Relaxed structures from a DFT study of Cu on Zn's site at the threading edge (a-type) dislocation in ZnO (P63mc)

They can include metastable forms and reference structures, such as a clean host or a free molecule. Learned potentials proposed many of the starting structures, and made any amorphous part.

The defect in the dipole's cell (CuO340Zn339, net moment 1 μB), relaxed in r2SCAN:
680
Lattice="27.3351 0 0 1.646 28.0585 -0.0001 0 0 10.4225" pbc="T T T"
Zn 19.63 0.18 0.003
Zn 23.009 0.201 -0.001
Zn 16.251 0.265 -0.001
Zn 6.209 9.207 0.002
Zn 9.124 9.184 0.005
Zn 19.773 11.284 0.002
Zn 22.883 11.27 0.001
Zn 7.674 12.096 0.003
Zn 21.327 14.086 0.004
Zn 6.105 14.904 0.002
Zn 9.23 14.903 0.003
Zn 13.873 17.562 -0.001
Zn 4.525 17.702 0.004
Zn 10.797 17.705 0.005
Zn 7.662 17.755 0.005
Zn 27.071 20.342 0.004
Zn 15.585 20.36 0
Zn 2.858 20.471 0.003
Zn 6.051 20.543 0.004
Zn 9.265 20.546 0.005
Zn 12.457 20.48 0.004
Zn 21.274 22.688 0.011
Zn 17.766 22.945 0.009
Zn 24.773 22.878 0.006
Zn 14.351 23.144 0.002
Zn 28.228 23.093 -0.001
Zn 4.287 23.231 0
Zn 7.645 23.285 0.002
Zn 10.992 23.256 0.002
Zn 19.592 25.526 0.003
Zn 22.96 25.496 0.003
Zn 26.397 25.645 0
Zn 16.152 25.731 0.001
Zn 12.728 25.916 0
Zn 5.944 25.967 -0.001
Zn 9.337 25.995 0.001
Zn 21.406 19.641 0.148
O 6.199 9.25 1.943
O 9.14 9.232 1.946
O 22.821 16.985 1.918
O 19.847 17.056 1.943
O 24.093 20.144 1.932
O 16.251 0.25 1.992
O 19.631 0.167 1.993
O 23.01 0.185 1.99
O 26.441 0.311 1.988
O 12.824 0.44 1.992
O 2.562 0.494 1.989
O 5.998 0.645 1.995
O 9.396 0.626 1.996
O 17.955 2.916 1.986
O 21.321 2.881 1.986
O 24.703 2.927 1.984
O 14.57 3.033 1.987
O 0.793 3.06 1.985
O 11.139 3.241 1.993
O 4.249 3.268 1.991
O 7.696 3.447 2.007
O 19.662 5.63 1.98
O 22.993 5.628 1.979
O 16.33 5.708 1.98
O 26.344 5.704 1.978
O 2.404 5.869 1.978
O 12.964 5.863 1.981
O 9.521 6.149 1.994
O 5.865 6.174 1.994
O 21.328 8.427 1.971
O 18.148 8.487 1.971
O 24.514 8.473 1.97
O 15.018 8.64 1.969
O 27.657 8.624 1.967
O 3.364 8.857 1.958
O 11.979 8.852 1.961
O 19.777 11.297 1.965
O 22.88 11.282 1.964
O 25.955 11.426 1.963
O 16.714 11.46 1.965
O 1.63 11.677 1.959
O 13.704 11.688 1.962
O 4.578 11.982 1.951
O 10.757 11.974 1.953
O 7.674 12.114 1.957
O 21.326 14.109 1.956
O 24.372 14.215 1.955
O 18.293 14.269 1.956
O 15.3 14.527 1.96
O 27.363 14.499 1.957
O 3.02 14.759 1.959
O 12.308 14.763 1.961
O 6.101 14.912 1.963
O 9.236 14.912 1.964
O 25.771 17.315 1.956
O 16.891 17.363 1.957
O 1.441 17.555 1.963
O 13.879 17.572 1.965
O 4.523 17.706 1.967
O 10.802 17.71 1.968
O 7.664 17.756 1.969
O 21.383 19.983 1.986
O 18.596 20.192 1.953
O 27.078 20.339 1.965
O 15.574 20.363 1.965
O 2.862 20.466 1.969
O 6.053 20.537 1.972
O 9.264 20.541 1.973
O 12.451 20.479 1.97
O 21.265 22.726 2.012
O 17.77 22.929 1.995
O 24.769 22.863 1.994
O 14.35 23.13 1.985
O 28.23 23.074 1.982
O 4.289 23.213 1.981
O 10.99 23.243 1.983
O 7.646 23.271 1.982
O 19.589 25.523 1.999
O 22.962 25.494 1.998
O 26.397 25.624 1.991
O 16.153 25.712 1.992
O 2.52 25.809 1.986
O 5.945 25.949 1.987
O 12.728 25.9 1.99
O 9.337 25.98 1.989
Zn 23.037 21.775 2.536
Zn 19.63 2.047 2.606
Zn 16.236 2.135 2.605
Zn 23.022 2.067 2.605
Zn 26.445 2.193 2.603
Zn 12.809 2.328 2.605
Zn 2.565 2.38 2.604
Zn 6.008 2.539 2.606
Zn 9.375 2.522 2.607
Zn 17.979 4.789 2.605
Zn 21.327 4.753 2.605
Zn 24.684 4.801 2.604
Zn 0.74 4.934 2.602
Zn 14.614 4.908 2.603
Zn 4.187 5.142 2.606
Zn 11.191 5.117 2.606
Zn 7.691 5.354 2.61
Zn 19.721 7.494 2.609
Zn 22.934 7.493 2.608
Zn 16.536 7.565 2.608
Zn 26.132 7.561 2.606
Zn 1.928 7.69 2.603
Zn 13.421 7.689 2.604
Zn 4.941 7.884 2.602
Zn 10.404 7.871 2.603
Zn 18.193 10.342 2.608
Zn 21.325 10.283 2.608
Zn 24.464 10.328 2.607
Zn 15.126 10.495 2.604
Zn 27.548 10.477 2.603
Zn 3.221 10.708 2.594
Zn 12.12 10.704 2.595
Zn 6.16 11.078 2.611
Zn 9.178 11.062 2.612
Zn 19.758 13.142 2.604
Zn 22.884 13.126 2.604
Zn 16.706 13.311 2.599
Zn 25.966 13.276 2.598
Zn 1.621 13.532 2.594
Zn 13.714 13.545 2.596
Zn 4.609 13.823 2.605
Zn 10.723 13.816 2.606
Zn 7.668 13.949 2.614
Zn 21.318 15.943 2.585
Zn 18.261 16.112 2.594
Zn 24.404 16.056 2.583
Zn 15.304 16.385 2.596
Zn 27.364 16.354 2.596
Zn 3.033 16.609 2.604
Zn 12.293 16.613 2.604
Zn 6.108 16.761 2.61
Zn 9.219 16.76 2.611
Zn 22.819 18.798 2.566
Zn 19.901 18.882 2.587
Zn 17.021 19.218 2.598
Zn 25.653 19.168 2.592
Zn 1.342 19.411 2.601
Zn 13.977 19.428 2.602
Zn 4.475 19.563 2.604
Zn 7.659 19.615 2.606
Zn 10.841 19.567 2.605
Zn 19.475 21.897 2.557
Zn 26.54 22.147 2.574
Zn 16.016 22.189 2.581
Zn 2.62 22.32 2.59
Zn 12.645 22.336 2.596
Zn 5.979 22.401 2.599
Zn 9.311 22.406 2.601
Zn 21.272 24.611 2.603
Zn 24.708 24.73 2.597
Zn 17.827 24.803 2.6
Zn 28.168 24.944 2.598
Zn 14.397 25.004 2.601
Zn 4.264 25.087 2.601
Zn 7.647 25.143 2.605
Zn 11.013 25.116 2.605
Zn 19.569 27.412 2.605
Zn 22.969 27.38 2.605
Zn 26.399 27.507 2.603
Zn 16.14 27.599 2.604
Zn 2.521 27.69 2.602
Zn 5.958 27.832 2.604
Zn 12.714 27.785 2.605
Zn 9.338 27.862 2.608
Zn 7.664 8.382 2.788
O 21.308 15.923 4.54
O 24.419 16.036 4.543
O 19.875 18.834 4.534
O 22.832 18.758 4.509
O 19.63 2.061 4.595
O 23.021 2.084 4.593
O 16.237 2.15 4.595
O 26.444 2.217 4.591
O 12.808 2.345 4.596
O 2.564 2.401 4.594
O 6.004 2.542 4.601
O 9.378 2.524 4.602
O 17.981 4.801 4.587
O 21.326 4.767 4.586
O 24.682 4.818 4.585
O 14.617 4.922 4.587
O 0.737 4.953 4.585
O 11.189 5.132 4.595
O 4.192 5.16 4.594
O 7.693 5.315 4.612
O 19.722 7.499 4.576
O 22.933 7.499 4.576
O 16.539 7.566 4.574
O 26.128 7.566 4.572
O 1.922 7.692 4.565
O 13.425 7.688 4.568
O 4.926 7.883 4.557
O 10.416 7.867 4.561
O 7.659 8.056 4.619
O 18.188 10.337 4.571
O 21.324 10.281 4.572
O 24.467 10.325 4.57
O 15.119 10.485 4.57
O 27.555 10.47 4.567
O 3.229 10.707 4.561
O 12.111 10.701 4.564
O 6.182 11.025 4.558
O 9.155 11.007 4.561
O 19.752 13.132 4.565
O 22.888 13.12 4.565
O 16.69 13.296 4.565
O 25.978 13.264 4.562
O 1.634 13.524 4.564
O 13.7 13.535 4.566
O 4.626 13.801 4.564
O 10.706 13.792 4.566
O 7.668 13.924 4.568
O 18.244 16.089 4.555
O 27.366 16.346 4.566
O 15.298 16.374 4.567
O 3.039 16.596 4.571
O 12.284 16.599 4.572
O 6.111 16.748 4.573
O 9.214 16.747 4.574
O 17.032 19.211 4.572
O 25.64 19.167 4.566
O 1.336 19.401 4.576
O 13.981 19.417 4.578
O 4.474 19.556 4.578
O 7.659 19.61 4.58
O 10.842 19.56 4.58
O 23.087 21.828 4.598
O 19.442 21.917 4.599
O 16.002 22.193 4.589
O 26.56 22.155 4.588
O 2.626 22.326 4.586
O 12.641 22.339 4.588
O 5.98 22.407 4.587
O 9.31 22.411 4.588
O 21.27 24.593 4.617
O 17.824 24.817 4.6
O 24.711 24.754 4.6
O 14.396 25.019 4.594
O 28.17 24.966 4.592
O 4.263 25.104 4.591
O 11.013 25.128 4.593
O 7.647 25.157 4.592
O 19.569 27.421 4.602
O 22.967 27.39 4.602
O 26.4 27.53 4.596
O 16.139 27.617 4.597
O 2.521 27.715 4.593
O 5.956 27.848 4.595
O 12.715 27.799 4.597
O 9.337 27.875 4.598
Zn 19.63 0.181 5.214
Zn 23.008 0.201 5.211
Zn 16.251 0.265 5.21
Zn 26.441 0.335 5.208
Zn 2.562 0.519 5.208
Zn 12.822 0.459 5.209
Zn 9.396 0.636 5.21
Zn 5.996 0.656 5.21
Zn 17.954 2.93 5.209
Zn 21.321 2.895 5.209
Zn 24.703 2.945 5.206
Zn 14.568 3.049 5.205
Zn 0.794 3.082 5.203
Zn 4.253 3.291 5.201
Zn 11.134 3.261 5.202
Zn 7.695 3.43 5.205
Zn 19.661 5.635 5.204
Zn 22.994 5.634 5.203
Zn 16.324 5.711 5.198
Zn 26.349 5.71 5.195
Zn 2.423 5.877 5.179
Zn 12.947 5.867 5.183
Zn 5.914 6.217 5.157
Zn 9.478 6.181 5.162
Zn 21.328 8.423 5.209
Zn 18.148 8.479 5.208
Zn 24.514 8.468 5.207
Zn 15.021 8.628 5.205
Zn 27.655 8.613 5.204
Zn 11.989 8.845 5.202
Zn 3.351 8.854 5.2
Zn 6.209 9.207 5.213
Zn 9.123 9.184 5.216
Zn 19.774 11.284 5.212
Zn 22.883 11.272 5.213
Zn 16.706 11.445 5.208
Zn 25.962 11.414 5.208
Zn 1.633 11.668 5.201
Zn 13.699 11.677 5.203
Zn 4.59 11.962 5.203
Zn 10.743 11.951 5.205
Zn 7.674 12.096 5.215
Zn 21.324 14.092 5.209
Zn 18.277 14.246 5.208
Zn 24.387 14.199 5.205
Zn 15.287 14.516 5.201
Zn 27.374 14.49 5.2
Zn 3.032 14.746 5.206
Zn 12.294 14.748 5.208
Zn 6.105 14.904 5.214
Zn 9.23 14.903 5.215
Zn 22.832 16.936 5.201
Zn 19.829 17.001 5.208
Zn 25.769 17.311 5.192
Zn 16.882 17.355 5.201
Zn 1.445 17.546 5.211
Zn 13.872 17.561 5.212
Zn 4.525 17.701 5.215
Zn 10.797 17.705 5.216
Zn 7.662 17.754 5.217
Zn 24.065 20.139 5.194
Zn 18.61 20.184 5.211
Zn 27.07 20.34 5.21
Zn 15.579 20.362 5.214
Zn 2.857 20.47 5.214
Zn 6.051 20.543 5.216
Zn 9.264 20.546 5.217
Zn 12.454 20.481 5.217
Zn 21.271 22.688 5.218
Zn 17.769 22.941 5.207
Zn 24.771 22.88 5.216
Zn 14.352 23.144 5.21
Zn 28.227 23.092 5.209
Zn 4.286 23.23 5.211
Zn 7.645 23.285 5.213
Zn 10.992 23.256 5.212
Zn 19.592 25.526 5.214
Zn 22.959 25.497 5.215
Zn 26.396 25.644 5.211
Zn 16.153 25.73 5.211
Zn 2.518 25.833 5.21
Zn 12.728 25.916 5.211
Zn 5.944 25.967 5.211
Zn 9.337 25.995 5.212
Zn 21.376 19.683 5.312
O 22.793 16.939 7.147
O 16.25 0.249 7.203
O 19.63 0.165 7.204
O 23.009 0.183 7.202
O 26.441 0.31 7.199
O 12.823 0.44 7.203
O 2.562 0.493 7.2
O 5.997 0.645 7.206
O 9.396 0.626 7.207
O 17.955 2.915 7.198
O 21.321 2.88 7.197
O 24.703 2.926 7.196
O 14.569 3.032 7.198
O 0.793 3.06 7.196
O 11.139 3.241 7.204
O 4.248 3.267 7.203
O 7.695 3.447 7.218
O 19.662 5.629 7.191
O 22.993 5.627 7.19
O 16.329 5.707 7.191
O 26.344 5.704 7.189
O 2.404 5.869 7.19
O 12.964 5.863 7.192
O 9.521 6.15 7.206
O 5.864 6.174 7.205
O 21.328 8.426 7.182
O 18.147 8.486 7.182
O 24.514 8.473 7.181
O 15.018 8.641 7.18
O 27.657 8.624 7.178
O 3.364 8.858 7.17
O 11.979 8.853 7.172
O 9.14 9.232 7.158
O 6.199 9.25 7.154
O 19.775 11.292 7.175
O 22.879 11.28 7.175
O 25.954 11.426 7.174
O 16.714 11.462 7.176
O 1.629 11.678 7.171
O 13.704 11.689 7.173
O 4.577 11.983 7.162
O 10.757 11.975 7.164
O 7.674 12.114 7.169
O 21.318 14.099 7.162
O 24.372 14.213 7.163
O 18.295 14.274 7.169
O 15.301 14.531 7.172
O 27.36 14.502 7.169
O 3.017 14.761 7.17
O 12.309 14.764 7.172
O 6.1 14.913 7.175
O 9.235 14.913 7.176
O 19.854 17.066 7.157
O 25.751 17.316 7.161
O 16.895 17.368 7.168
O 1.432 17.557 7.176
O 13.882 17.573 7.176
O 4.519 17.706 7.179
O 10.803 17.71 7.18
O 7.663 17.756 7.181
O 21.478 19.961 7.16
O 18.661 20.182 7.172
O 24.085 20.186 7.17
O 27.058 20.334 7.173
O 15.6 20.358 7.179
O 2.855 20.465 7.18
O 6.052 20.535 7.184
O 9.266 20.54 7.185
O 12.46 20.477 7.183
O 21.249 22.721 7.223
O 17.762 22.929 7.198
O 24.765 22.866 7.201
O 14.348 23.129 7.194
O 28.228 23.071 7.193
O 4.289 23.212 7.192
O 10.99 23.242 7.194
O 7.645 23.27 7.193
O 19.586 25.521 7.21
O 22.959 25.491 7.21
O 26.397 25.623 7.201
O 16.151 25.712 7.202
O 2.519 25.807 7.197
O 5.945 25.948 7.199
O 12.727 25.899 7.201
O 9.337 25.979 7.201
Cu 22.902 18.791 7.621
Zn 19.63 2.046 7.817
Zn 16.236 2.134 7.816
Zn 23.022 2.066 7.816
Zn 26.445 2.193 7.815
Zn 12.809 2.328 7.816
Zn 2.565 2.379 7.815
Zn 6.008 2.539 7.818
Zn 9.374 2.522 7.818
Zn 17.978 4.788 7.816
Zn 21.327 4.753 7.817
Zn 24.684 4.801 7.815
Zn 0.74 4.934 7.813
Zn 14.614 4.908 7.814
Zn 4.187 5.142 7.817
Zn 11.191 5.117 7.817
Zn 7.691 5.354 7.821
Zn 19.721 7.494 7.82
Zn 22.934 7.492 7.819
Zn 16.535 7.564 7.819
Zn 26.132 7.561 7.817
Zn 1.928 7.691 7.814
Zn 13.421 7.689 7.816
Zn 4.941 7.884 7.813
Zn 10.404 7.871 7.815
Zn 18.191 10.34 7.82
Zn 21.324 10.282 7.819
Zn 24.464 10.328 7.818
Zn 15.127 10.496 7.815
Zn 27.548 10.478 7.814
Zn 3.22 10.709 7.805
Zn 12.12 10.705 7.807
Zn 6.16 11.078 7.822
Zn 9.177 11.063 7.824
Zn 19.752 13.135 7.815
Zn 22.882 13.126 7.812
Zn 16.706 13.315 7.81
Zn 25.964 13.275 7.81
Zn 1.619 13.535 7.806
Zn 13.716 13.547 7.807
Zn 4.607 13.824 7.817
Zn 10.724 13.816 7.817
Zn 7.668 13.95 7.825
Zn 21.291 15.922 7.821
Zn 24.397 16.048 7.81
Zn 18.265 16.12 7.804
Zn 15.31 16.389 7.809
Zn 27.352 16.357 7.806
Zn 3.026 16.611 7.815
Zn 12.296 16.615 7.816
Zn 6.106 16.762 7.821
Zn 9.219 16.761 7.822
Zn 19.99 18.89 7.815
Zn 17.062 19.223 7.806
Zn 25.645 19.163 7.814
Zn 1.331 19.415 7.812
Zn 13.994 19.429 7.811
Zn 4.471 19.564 7.815
Zn 7.659 19.615 7.817
Zn 10.847 19.567 7.816
Zn 23.016 21.799 7.776
Zn 19.448 21.928 7.783
Zn 16.009 22.192 7.797
Zn 26.538 22.151 7.787
Zn 2.62 22.32 7.803
Zn 12.644 22.335 7.808
Zn 5.979 22.401 7.81
Zn 9.311 22.405 7.812
Zn 21.268 24.612 7.815
Zn 24.708 24.731 7.811
Zn 17.822 24.804 7.811
Zn 28.168 24.943 7.809
Zn 14.395 25.003 7.813
Zn 4.264 25.086 7.812
Zn 7.647 25.142 7.816
Zn 11.013 25.115 7.816
Zn 19.568 27.412 7.817
Zn 22.968 27.379 7.817
Zn 26.4 27.507 7.815
Zn 16.139 27.599 7.815
Zn 2.521 27.69 7.813
Zn 5.958 27.832 7.815
Zn 12.714 27.785 7.816
Zn 9.338 27.861 7.819
Zn 7.663 8.383 7.999
O 22.835 18.767 9.697
O 19.63 2.061 9.806
O 23.021 2.084 9.804
O 16.236 2.15 9.806
O 26.444 2.217 9.802
O 12.808 2.345 9.807
O 2.564 2.401 9.805
O 6.004 2.542 9.812
O 9.378 2.524 9.813
O 17.98 4.801 9.798
O 21.326 4.767 9.797
O 24.682 4.818 9.796
O 14.617 4.922 9.799
O 0.737 4.953 9.796
O 11.189 5.132 9.806
O 4.192 5.16 9.805
O 7.693 5.315 9.824
O 19.722 7.499 9.787
O 22.933 7.498 9.787
O 16.539 7.566 9.785
O 26.128 7.566 9.783
O 1.922 7.692 9.776
O 13.425 7.688 9.779
O 4.926 7.883 9.768
O 10.416 7.867 9.772
O 7.659 8.056 9.83
O 18.188 10.336 9.783
O 21.323 10.281 9.783
O 24.468 10.324 9.782
O 15.119 10.485 9.781
O 27.555 10.469 9.779
O 3.229 10.707 9.772
O 12.111 10.701 9.775
O 6.182 11.025 9.77
O 9.155 11.007 9.772
O 19.753 13.131 9.776
O 22.888 13.117 9.773
O 16.691 13.297 9.775
O 25.978 13.262 9.774
O 1.634 13.524 9.775
O 13.701 13.535 9.778
O 4.626 13.801 9.776
O 10.706 13.792 9.778
O 7.668 13.924 9.779
O 21.311 15.919 9.771
O 24.427 16.03 9.763
O 18.245 16.09 9.764
O 27.368 16.346 9.774
O 15.3 16.375 9.779
O 3.04 16.597 9.782
O 12.285 16.6 9.783
O 6.111 16.748 9.784
O 9.214 16.747 9.785
O 19.886 18.839 9.752
O 17.038 19.212 9.777
O 25.656 19.161 9.774
O 1.338 19.403 9.785
O 13.983 19.417 9.787
O 4.475 19.557 9.789
O 7.659 19.61 9.791
O 10.843 19.56 9.79
O 23.092 21.848 9.818
O 19.436 21.931 9.815
O 16.002 22.195 9.802
O 26.563 22.156 9.799
O 2.627 22.326 9.797
O 12.641 22.34 9.799
O 5.98 22.407 9.798
O 9.311 22.411 9.799
O 21.269 24.596 9.826
O 17.822 24.818 9.811
O 24.714 24.755 9.812
O 14.395 25.018 9.805
O 28.171 24.966 9.803
O 4.264 25.104 9.802
O 11.013 25.128 9.804
O 7.647 25.157 9.803
O 19.569 27.421 9.813
O 22.968 27.39 9.813
O 26.401 27.531 9.807
O 16.138 27.617 9.809
O 2.521 27.715 9.804
O 5.956 27.848 9.806
O 12.715 27.799 9.808
O 9.337 27.875 9.809
Zn 26.441 0.336 10.419
Zn 2.563 0.519 10.419
Zn 12.822 0.46 10.42
Zn 9.396 0.636 10.421
Zn 5.996 0.656 10.421
Zn 17.954 2.929 10.42
Zn 21.321 2.895 10.421
Zn 24.703 2.944 10.417
Zn 14.568 3.049 10.416
Zn 0.795 3.082 10.414
Zn 4.253 3.291 10.413
Zn 11.134 3.261 10.414
Zn 7.695 3.43 10.417
Zn 19.661 5.635 10.415
Zn 22.994 5.634 10.414
Zn 16.324 5.711 10.409
Zn 26.349 5.71 10.406
Zn 2.423 5.876 10.39
Zn 12.947 5.867 10.394
Zn 5.914 6.217 10.369
Zn 9.478 6.181 10.373
Zn 21.328 8.422 10.42
Zn 18.148 8.479 10.419
Zn 24.514 8.467 10.418
Zn 15.021 8.628 10.416
Zn 27.655 8.613 10.415
Zn 11.99 8.845 10.413
Zn 3.351 8.854 10.411
Zn 16.706 11.446 10.419
Zn 25.963 11.413 10.419
Zn 1.633 11.668 10.412
Zn 13.699 11.678 10.414
Zn 4.59 11.962 10.414
Zn 10.744 11.951 10.416
Zn 18.278 14.247 10.417
Zn 24.385 14.195 10.42
Zn 15.288 14.517 10.412
Zn 27.374 14.49 10.41
Zn 3.031 14.747 10.417
Zn 12.295 14.748 10.418
Zn 19.828 17.004 10.416
Zn 22.84 16.966 10.381
Zn 25.773 17.311 10.411
Zn 16.885 17.359 10.411
Zn 1.445 17.548 10.42
Zn 24.06 20.121 10.392
Zn 18.62 20.187 10.417
Zn 2.519 25.833 10.421
